Simulation summary

According to r2SCAN+rVV10, a slab model of the monoclinic HfO2 (-101) surface (P21/c, free-standing, 8 cation layers) (with 1 × (O replaced by NH) on each face per 35 Å² cell) (remark: not checked against measurements) has an effective coordination number in cation layer 1 (counted from the surface, mean of both faces) of 5.2, an effective coordination number in cation layer 2 (counted from the surface, mean of both faces) of 6.8, an effective coordination number in cation layer 3 (counted from the surface, mean of both faces) of 6.7 and an effective coordination number in cation layer 4 (counted from the surface, mean of both faces) of 6.8. At the r2SCAN+rVV10 level, a freestanding (001)-oriented brookite (Pbca) TiO2 film 6 cation layers thick (indexed on a 9.2 × 5.4 × 5.1 Å cell, with 1 × (O replaced by 2 F) on each face per 50 Å² cell) (remark: not checked against measurements) shows an effective coordination number in cation layer 1 (counted from the surface, mean of both faces) of 4.5, an effective coordination number in cation layer 2 (counted from the surface, mean of both faces) of 5.6 and an effective coordination number in cation layer 3 (counted from the surface, mean of both faces) of 5.7. According to r2SCAN+rVV10, a t-Hf0.5Zr0.5O2 (110) slab in vacuum (P42/nmc, 6 cation layers) (indexed on a 3.6 × 3.6 × 5.2 Å cell, Hf and Zr in alternate planes, with 1 × (3 O replaced by 2 N) on each face per 26 Å² cell) (remark: not checked against measurements; the film left that phase as it relaxed, and what it became depends on the search) has an effective coordination number in cation layer 1 (counted from the face with the higher vacuum level) of 4.9, an effective coordination number in cation layer 2 (counted from the face with the higher vacuum level) of 6.0, an effective coordination number in cation layer 3 (counted from the face with the higher vacuum level) of 6.8, an effective coordination number in cation layer 4 (counted from the face with the higher vacuum level) of 6.8, an effective coordination number in cation layer 5 (counted from the face with the higher vacuum level) of 6.0 and an effective coordination number in cation layer 6 (counted from the face with the higher vacuum level) of 4.9. At the r2SCAN+rVV10 level, a free-standing (011) slab of nonpolar orthorhombic (Pbcn) ZrO2 with 12 cation layers (indexed on a 5.0 × 5.6 × 5.2 Å cell, bare) (remark: not checked against measurements; the Pbcn crystal isn't quite a minimum; the film left that phase as it relaxed, and what it became depends on the search) shows an effective coordination number in cation layer 1 (counted from the surface, mean of both faces) of 4.8, an effective coordination number in cation layer 2 (counted from the surface, mean of both faces) of 6.15, an effective coordination number in cation layer 3 (counted from the surface, mean of both faces) of 6.4, an effective coordination number in cation layer 4 (counted from the surface, mean of both faces) of 6.3, an effective coordination number in cation layer 5 (counted from the surface, mean of both faces) of 6.4 and an effective coordination number in cation layer 6 (counted from the surface, mean of both faces) of 6.3.